Computed values

formula	system	method	remark	result
short-circuited WN/wz-GaN/WN heterostructure (N-terminated electrodes, all layers (0001)-oriented)	8 cation planes thick, NiAs-type WN strained to fit the film, abrupt single-domain model, at the interface that the polarization points toward	r²SCAN+rVV10	not checked against measurements; an electrode reconstructed	areal number density of film Ga to electrode N contacts 11.4 per nm²; d<sub>min</sub>(Ga_film–N_electrode) 2.03 Å; mean interfacial bond length between film Ga and electrode N 2.04 Å; areal number density of film Ga to electrode W contacts 11.4 per nm²; d<sub>min</sub>(Ga_film–W_electrode) 3.26 Å; mean interfacial bond length between film Ga and electrode W 3.27 Å
short-circuited MoN/wz-Ga<sub>0.67</sub>Sc<sub>0.33</sub>N/MoN heterostructure (N-terminated electrodes, all layers (0001)-oriented)	8 cation planes thick, ordered alloy with zigzag chains of the rarer cation, NiAs-type MoN strained to fit the film, abrupt single-domain model, at the interface that the polarization points toward	r²SCAN+rVV10	not checked against measurements; an electrode reconstructed	areal number density of film Ga to electrode N contacts 3.5 per nm²; d<sub>min</sub>(Ga_film–N_electrode) 1.99 Å; mean interfacial bond length between film Ga and electrode N 1.99 Å; areal number density of film Sc to electrode N contacts 10.6 per nm²; d<sub>min</sub>(Sc_film–N_electrode) 2.33 Å; mean interfacial bond length between film Sc and electrode N 2.35 Å